Relaxed structures from a DFT study of Si on B's site at the perfect screw dislocation in BN (F-43m)

They can include metastable forms and reference structures, such as a clean host or a free molecule. Learned potentials proposed many of the starting structures, and made any amorphous part.

The defect in the dipole's cell (B287N288Si, net moment 1 μB), relaxed in r2SCAN:
576
Lattice="13.5706 -12.5353 1.2763 13.1723 12.5353 -1.2763 0 0 10.2107" pbc="T T T"
N 7.885 5.991 -0.609
B 9.377 6.495 -0.484
N 9.38 8.042 -0.465
N 10.879 3.884 -0.355
N 16.783 6.029 -0.355
B 18.262 6.559 -0.429
N 15.316 3.929 -0.273
B 12.355 4.416 -0.312
B 16.785 4.468 -0.325
N 12.349 5.979 -0.337
B 13.822 6.516 -0.311
N 13.817 8.081 -0.286
B 10.858 8.563 -0.345
B 15.286 8.62 -0.278
N 10.86 10.121 -0.261
N 13.872 1.821 -0.157
B 15.328 2.363 -0.191
N 15.269 10.188 -0.199
B 12.317 10.668 -0.175
B 9.506 0.194 0.009
B 25.125 0.211 -0.009
B 2.747 0.285 0.023
B 13.911 0.252 -0.021
N 8.152 -0.384 0.246
B 7.049 0.389 0.243
N 2.71 1.852 0.169
N 11.045 -2.401 0.252
B 4.161 2.4 0.251
N 4.16 3.953 0.339
N 19.916 -2.365 0.441
N 9.572 -4.483 0.458
B 19.933 -3.915 0.498
B 8.084 -1.857 0.483
N 7.131 1.866 0.505
B 21.955 2.386 0.54
N 21.997 3.917 0.527
B 5.639 4.477 0.455
B 7.132 6.535 0.598
B 21.402 -1.9 0.73
B 6.574 -3.895 0.769
N 6.572 -2.333 0.817
N 20.472 1.886 0.82
B 8.65 2.331 0.791
N 8.641 3.893 0.761
B 19.002 4.487 0.827
N 10.124 5.968 0.84
N 19.008 6.037 0.801
N 5.087 -4.416 0.868
N 21.381 -0.448 0.912
N 17.528 3.955 0.94
B 10.13 4.409 0.862
B 11.605 6.493 0.918
B 16.04 6.544 0.943
N 11.603 8.052 0.945
B 17.528 2.394 1.031
N 13.103 3.903 0.997
B 14.572 4.441 0.993
N 14.566 6.006 0.966
N 16.034 8.108 0.966
B 13.072 8.592 1.001
B 3.555 -1.806 1.083
N 11.66 1.796 1.078
N 16.073 1.849 1.108
B 13.119 2.336 1.078
N 13.061 10.158 1.082
B 14.517 10.703 1.12
N 25.864 -0.295 1.241
B 16.098 0.28 1.248
N 10.289 -0.32 1.342
N 14.659 -0.265 1.295
N 3.501 -0.233 1.253
N 18.972 -0.231 1.282
B 11.715 0.223 1.264
Si 22.831 0.2 1.265
B 0.559 0.254 1.291
B 4.925 0.325 1.332
B 20.322 0.386 1.26
B 14.701 -1.833 1.427
N 11.855 -10.744 1.482
B 13.322 -10.195 1.479
B 13.263 -3.937 1.548
N 13.247 -2.376 1.467
N 17.669 -2.339 1.539
B 10.297 -1.878 1.526
N 4.908 1.881 1.524
N 13.3 -8.63 1.558
B 14.771 -8.09 1.561
N 14.762 -6.529 1.587
B 11.799 -6.032 1.635
B 16.236 -5.992 1.608
N 11.794 -4.475 1.606
N 16.225 -4.432 1.584
B 17.699 -3.902 1.622
B 19.125 -1.799 1.555
B 10.324 -8.115 1.695
N 10.318 -6.56 1.714
N 8.836 -2.417 1.704
N 22.77 1.885 1.667
B 6.368 2.412 1.706
N 19.212 -6.509 1.753
B 8.827 -3.947 1.777
N 6.389 3.947 1.78
N 20.703 -4.446 1.862
B 7.886 4.439 1.949
B 21.239 4.466 1.901
N 7.886 5.994 1.943
B 7.324 -5.991 1.957
N 7.328 -4.438 1.962
B 22.204 -3.955 2.042
N 22.219 -2.424 2.105
B 19.732 2.446 2.14
N 19.746 3.977 2.061
B 9.377 6.498 2.069
B 18.262 6.561 2.126
N 9.381 8.046 2.09
B 4.337 -3.895 2.202
N 9.428 1.778 2.226
N 10.879 3.884 2.197
B 12.355 4.416 2.241
B 16.785 4.47 2.228
N 12.349 5.979 2.216
N 16.784 6.031 2.199
B 13.823 6.517 2.242
B 10.86 8.564 2.213
N 4.319 -2.324 2.282
B 23.695 -1.92 2.308
B 5.788 -1.792 2.25
N 18.27 1.883 2.31
B 10.896 2.315 2.279
N 15.316 3.93 2.28
N 13.817 8.081 2.268
B 15.286 8.62 2.275
N 10.864 10.117 2.302
N 13.872 1.821 2.396
B 15.328 2.364 2.363
N 15.269 10.188 2.354
B 12.318 10.671 2.384
N 1.308 -0.262 2.529
N 5.698 -0.203 2.533
B 13.91 0.252 2.534
B 18.254 0.305 2.499
N 12.471 -0.292 2.582
N 23.75 -0.347 2.562
N 16.834 -0.238 2.574
B 9.506 0.195 2.562
B 25.141 0.225 2.585
B 2.747 0.286 2.576
N 14.078 -10.711 2.711
B 15.533 -10.166 2.745
N 15.454 -2.351 2.747
B 12.499 -1.857 2.721
B 16.908 -1.809 2.739
N 2.71 1.853 2.721
N 15.518 -8.603 2.827
N 14.01 -4.452 2.836
B 15.478 -3.914 2.827
N 11.045 -2.4 2.806
N 8.152 -0.384 2.799
B 7.049 0.39 2.797
B 4.162 2.401 2.803
B 11.11 -10.18 2.85
N 11.082 -8.633 2.915
B 12.557 -8.105 2.868
B 16.987 -8.063 2.879
N 12.546 -6.547 2.89
N 16.984 -6.506 2.907
B 14.019 -6.012 2.863
B 11.05 -3.954 2.894
N 4.161 3.955 2.892
B 9.571 -6.026 3.038
B 18.465 -5.978 2.98
N 9.573 -4.481 3.011
N 18.46 -4.418 2.957
N 19.947 -2.327 2.992
B 8.084 -1.856 3.035
B 5.64 4.479 3.007
B 19.949 -3.891 3.051
N 7.131 1.866 3.057
B 21.988 2.391 3.106
N 22.005 3.93 3.094
B 7.133 6.538 3.149
N 8.079 -6.525 3.168
B 6.574 -3.894 3.323
B 21.468 -1.836 3.315
B 8.65 2.332 3.343
N 8.641 3.893 3.313
N 5.087 -4.414 3.421
N 6.572 -2.332 3.37
B 20.414 0.415 3.356
N 20.5 1.932 3.352
B 10.13 4.409 3.415
B 19.003 4.491 3.384
N 10.124 5.968 3.393
N 19.008 6.04 3.359
N 21.561 -0.364 3.544
N 13.103 3.903 3.55
N 17.528 3.958 3.495
B 14.572 4.442 3.546
N 14.567 6.006 3.519
B 11.605 6.493 3.471
B 16.04 6.544 3.497
N 11.604 8.051 3.499
N 16.034 8.109 3.52
B 3.555 -1.806 3.637
N 11.66 1.796 3.631
B 13.119 2.337 3.631
B 17.53 2.398 3.58
B 13.073 8.592 3.555
N 13.062 10.158 3.636
N 16.075 1.852 3.663
B 14.517 10.703 3.674
N 25.876 -0.29 3.809
N 3.501 -0.233 3.806
N 19.058 -0.198 3.811
B 11.716 0.224 3.817
B 16.1 0.282 3.805
N 10.289 -0.319 3.895
N 14.661 -0.264 3.853
B 22.87 0.209 3.882
B 0.563 0.256 3.853
B 4.925 0.325 3.885
N 11.868 -10.731 4.036
B 13.327 -10.189 4.033
N 13.249 -2.374 4.021
B 14.703 -1.831 3.982
N 13.304 -8.625 4.111
B 14.773 -8.086 4.114
N 14.765 -6.525 4.139
N 16.231 -4.426 4.136
B 13.264 -3.936 4.102
N 17.687 -2.323 4.088
B 10.298 -1.878 4.079
B 19.155 -1.771 4.099
N 4.908 1.881 4.077
B 11.8 -6.028 4.189
B 16.239 -5.988 4.161
N 11.795 -4.473 4.159
B 17.709 -3.892 4.173
N 22.797 1.794 4.181
B 10.324 -8.105 4.258
N 10.321 -6.554 4.268
N 19.214 -6.506 4.305
B 8.827 -3.946 4.331
N 8.836 -2.416 4.257
B 6.368 2.412 4.259
N 6.389 3.947 4.332
N 20.705 -4.441 4.414
B 7.324 -5.987 4.514
N 7.328 -4.436 4.517
B 7.886 4.44 4.501
B 21.246 4.461 4.453
N 7.886 5.994 4.495
B 22.203 -3.948 4.594
N 19.753 3.964 4.616
B 9.377 6.499 4.62
N 9.379 8.048 4.64
N 22.216 -2.415 4.66
B 19.747 2.419 4.678
N 10.879 3.884 4.75
B 18.262 6.561 4.68
B 4.337 -3.894 4.756
N 4.319 -2.324 4.835
B 5.788 -1.791 4.804
N 9.427 1.778 4.779
B 10.896 2.315 4.831
N 15.317 3.931 4.834
B 12.355 4.416 4.794
B 16.786 4.47 4.781
N 12.349 5.979 4.769
N 16.784 6.031 4.753
B 13.823 6.516 4.795
N 13.817 8.081 4.82
B 10.856 8.571 4.759
B 15.287 8.62 4.828
N 10.856 10.129 4.846
B 23.675 -1.885 4.852
N 13.873 1.822 4.95
N 18.281 1.883 4.857
B 15.329 2.365 4.915
N 15.269 10.188 4.907
B 12.31 10.674 4.933
B 18.304 0.325 5.025
N 1.311 -0.262 5.085
N 12.472 -0.291 5.136
N 23.679 -0.317 5.055
N 5.698 -0.203 5.086
N 16.868 -0.233 5.121
B 9.506 0.195 5.115
B 25.102 0.228 5.124
B 2.748 0.286 5.131
B 13.912 0.253 5.088
N 14.08 -10.709 5.265
B 15.533 -10.165 5.298
N 15.463 -2.347 5.299
B 12.5 -1.856 5.274
B 16.923 -1.803 5.288
B 7.049 0.39 5.348
N 2.711 1.853 5.275
B 11.094 -10.208 5.397
N 15.519 -8.602 5.379
B 12.554 -8.109 5.422
B 16.988 -8.062 5.432
N 12.545 -6.548 5.443
B 14.02 -6.011 5.416
N 14.012 -4.45 5.388
B 11.05 -3.953 5.447
B 15.483 -3.911 5.379
N 11.046 -2.399 5.359
N 8.152 -0.384 5.352
B 4.161 2.4 5.356
N 4.161 3.954 5.444
N 11.078 -8.641 5.468
N 16.985 -6.505 5.46
B 18.465 -5.977 5.532
N 18.461 -4.417 5.509
B 9.571 -6.025 5.593
N 9.573 -4.48 5.565
B 19.949 -3.894 5.603
N 19.949 -2.334 5.552
B 8.084 -1.856 5.589
N 7.13 1.866 5.609
B 22.012 2.34 5.615
N 22.007 3.903 5.636
B 5.639 4.478 5.56
N 8.079 -6.525 5.724
B 7.132 6.535 5.701
B 6.574 -3.894 5.877
N 6.572 -2.332 5.923
B 21.454 -1.854 5.87
N 20.502 1.872 5.89
B 8.65 2.332 5.895
N 8.641 3.893 5.866
B 19.007 4.481 5.933
N 10.124 5.967 5.944
N 19.01 6.034 5.911
N 5.087 -4.414 5.976
N 17.53 3.954 6.046
B 10.13 4.409 5.967
B 11.604 6.494 6.021
B 16.04 6.543 6.05
N 11.602 8.052 6.047
N 21.528 -0.382 6.098
B 20.42 0.39 6.111
B 17.534 2.395 6.131
N 13.103 3.903 6.103
B 14.572 4.442 6.099
N 14.566 6.006 6.072
N 16.034 8.108 6.072
B 13.071 8.592 6.106
B 3.555 -1.806 6.19
N 11.66 1.796 6.183
N 16.08 1.85 6.213
B 13.119 2.337 6.184
N 13.06 10.158 6.186
B 14.516 10.703 6.225
N 10.289 -0.319 6.448
N 14.669 -0.263 6.402
N 25.858 -0.291 6.353
N 3.502 -0.233 6.36
N 19.072 -0.206 6.388
B 11.715 0.223 6.37
B 22.879 0.192 6.364
B 0.554 0.255 6.4
B 4.925 0.325 6.438
B 16.114 0.283 6.353
B 14.708 -1.83 6.533
N 11.865 -10.734 6.587
B 13.322 -10.192 6.584
N 13.251 -2.374 6.573
N 17.69 -2.326 6.643
B 10.297 -1.878 6.632
N 4.908 1.88 6.63
N 13.302 -8.627 6.664
B 14.772 -8.088 6.667
N 14.764 -6.526 6.692
B 11.799 -6.032 6.742
B 16.239 -5.989 6.713
N 11.795 -4.474 6.711
N 16.232 -4.427 6.688
B 13.265 -3.936 6.654
B 17.709 -3.894 6.726
B 19.16 -1.79 6.666
N 22.8 1.779 6.72
B 10.323 -8.118 6.806
N 10.319 -6.56 6.821
N 8.836 -2.417 6.81
B 6.367 2.412 6.812
N 19.213 -6.508 6.857
B 8.827 -3.947 6.884
N 6.388 3.946 6.885
N 20.704 -4.446 6.967
B 21.25 4.442 6.997
N 7.885 5.991 7.047
B 7.326 -5.992 7.066
N 7.328 -4.438 7.07
B 22.201 -3.955 7.146
B 7.886 4.438 7.053
N 22.212 -2.423 7.211
B 19.739 2.407 7.239
N 19.757 3.948 7.164
B 9.377 6.494 7.172
B 18.263 6.557 7.231
N 9.378 8.041 7.191
B 4.337 -3.895 7.309
N 9.427 1.778 7.331
N 10.879 3.884 7.302
B 12.355 4.416 7.346
B 16.786 4.467 7.333
N 12.348 5.979 7.321
N 16.784 6.029 7.304
B 13.822 6.516 7.347
B 10.857 8.563 7.308
N 4.319 -2.324 7.388
B 23.672 -1.891 7.392
B 5.788 -1.792 7.356
N 18.28 1.876 7.413
B 10.896 2.315 7.384
N 15.317 3.929 7.385
N 13.816 8.081 7.372
B 15.286 8.62 7.38
N 10.856 10.116 7.391
N 13.873 1.821 7.501
B 15.33 2.364 7.467
N 15.269 10.188 7.459
B 12.313 10.668 7.481
N 1.308 -0.262 7.634
N 23.67 -0.327 7.575
N 5.698 -0.204 7.639
B 13.914 0.252 7.638
B 18.298 0.319 7.596
N 12.472 -0.292 7.686
N 16.868 -0.237 7.675
B 9.506 0.194 7.667
B 25.098 0.222 7.662
B 2.747 0.285 7.681
N 14.077 -10.711 7.817
B 12.5 -1.857 7.826
B 16.922 -1.808 7.842
N 2.709 1.852 7.827
B 11.092 -10.217 7.941
B 15.531 -10.166 7.85
N 15.517 -8.603 7.932
N 14.011 -4.452 7.941
B 15.481 -3.913 7.931
N 11.045 -2.4 7.911
N 15.462 -2.348 7.851
N 8.152 -0.384 7.904
B 7.049 0.389 7.902
B 4.16 2.399 7.909
N 11.075 -8.647 8.02
B 12.551 -8.113 7.974
B 16.986 -8.064 7.985
N 12.544 -6.551 7.996
N 16.983 -6.507 8.012
B 14.018 -6.013 7.968
B 11.049 -3.955 7.999
N 4.16 3.952 7.997
B 9.571 -6.031 8.143
B 18.464 -5.981 8.085
N 9.573 -4.483 8.117
N 18.459 -4.421 8.062
N 19.944 -2.341 8.106
B 8.084 -1.857 8.141
B 5.638 4.475 8.113
B 19.946 -3.903 8.157
N 7.13 1.866 8.162
B 22.009 2.329 8.167
N 22.007 3.894 8.187
N 8.08 -6.536 8.273
B 7.13 6.53 8.254
B 6.574 -3.895 8.428
B 21.45 -1.866 8.418
B 8.65 2.331 8.448
N 8.641 3.892 8.419
N 5.087 -4.416 8.527
N 6.572 -2.332 8.476
N 20.5 1.862 8.453
B 10.13 4.408 8.52
B 19.005 4.476 8.485
N 10.124 5.967 8.498
N 19.01 6.031 8.46
N 21.527 -0.392 8.648
N 17.529 3.951 8.598
N 14.566 6.006 8.624
B 11.604 6.493 8.575
B 16.039 6.543 8.601
N 11.602 8.052 8.601
N 16.033 8.108 8.624
B 3.555 -1.806 8.742
B 20.417 0.381 8.708
N 11.66 1.796 8.735
B 13.119 2.336 8.736
B 17.53 2.392 8.688
N 13.102 3.903 8.655
B 14.572 4.441 8.651
B 13.072 8.591 8.658
N 13.06 10.157 8.738
N 16.076 1.849 8.765
B 14.517 10.702 8.777
N 25.863 -0.294 8.896
N 3.501 -0.233 8.911
B 11.715 0.223 8.921
B 22.879 0.173 8.865
B 0.558 0.253 8.947
B 16.106 0.28 8.906
N 10.289 -0.32 9
N 14.663 -0.265 8.951
N 19.068 -0.215 8.955
B 4.925 0.325 8.991
N 11.862 -10.74 9.137
B 13.32 -10.195 9.135
N 13.248 -2.375 9.124
B 14.703 -1.832 9.084
N 13.3 -8.63 9.216
B 14.77 -8.09 9.219
N 14.762 -6.528 9.244
N 16.228 -4.43 9.241
B 13.263 -3.938 9.206
N 17.682 -2.331 9.196
B 10.297 -1.879 9.184
B 19.152 -1.801 9.224
N 4.907 1.88 9.182
B 11.798 -6.034 9.294
B 16.237 -5.992 9.266
N 11.794 -4.476 9.264
B 17.704 -3.9 9.279
N 22.804 1.762 9.27
B 10.322 -8.123 9.356
N 10.317 -6.563 9.373
N 19.211 -6.511 9.41
B 8.827 -3.948 9.435
N 8.835 -2.418 9.362
B 6.367 2.412 9.364
N 6.389 3.946 9.438
N 20.699 -4.454 9.52
B 21.241 4.451 9.545
B 7.325 -5.995 9.614
N 7.328 -4.44 9.62
B 7.886 4.438 9.607
B 22.198 -3.967 9.696
N 19.751 3.951 9.716
N 22.205 -2.441 9.756
B 19.727 2.405 9.805
B 4.337 -3.895 9.86
N 4.319 -2.324 9.94
B 23.678 -1.926 9.931
B 5.788 -1.792 9.908
N 9.427 1.778 9.884
B 10.896 2.315 9.936
N 18.271 1.873 9.967
N 23.702 -0.37 10.07
N 1.308 -0.263 10.185
N 12.471 -0.292 10.239
N 5.698 -0.204 10.191
N 16.846 -0.24 10.221
B 18.281 0.304 10.159
N 14.075 -10.712 10.369
B 15.531 -10.167 10.403
N 15.455 -2.352 10.403
B 12.499 -1.858 10.378
B 16.909 -1.811 10.393
B 11.09 -10.222 10.49
N 15.516 -8.605 10.485
B 12.55 -8.115 10.525
B 16.985 -8.066 10.537
N 12.543 -6.553 10.548
B 14.017 -6.015 10.521
N 14.008 -4.454 10.493
B 15.477 -3.916 10.484
N 11.073 -8.651 10.573
N 16.981 -6.51 10.565
B 18.46 -5.985 10.638
N 18.451 -4.43 10.615
B 11.049 -3.956 10.551
B 9.57 -6.031 10.694
N 8.078 -6.533 10.823
